{"compound": "Ga2AlN3", "space_group": "P3m1", "system": "Ti substituting for Ga (site 3 of 4), 1 in 16", "method": "r²SCAN", "net magnetic moment of the simulation cell (spin only) [μB]": 0.938, "largest on-site spin moment [μB]": 0.582}
{"compound": "ordered Mg0.5Cd0.5GeAs2", "space_group": "No. 82", "method": "HSE", "remark": "doubtful: it includes the strain energy of another functional's geometry", "formation energy referenced to the I-42d phases of CdGeAs2 and MgGeAs2 [meV atom⁻¹]": -2.171}
{"compound": "LuFe2", "space_group": "Fd-3m", "system": "Ta substituting for Lu, 25% Ta", "method": "revPBE", "DOS within ~0.4 eV of EF [states/eV per atom]": 0.733, "spin polarisation of the electronic states near the Fermi level [%]": 1.83, "net magnetic moment of the simulation cell (spin only) [μB]": 12.74, "largest on-site spin moment [μB]": 1.845}
{"compound": "PtAu", "space_group": "No. 187", "method": "PET-OMAD-S (machine-learned potential)", "average volume per atom [Å³/atom]": 16.0}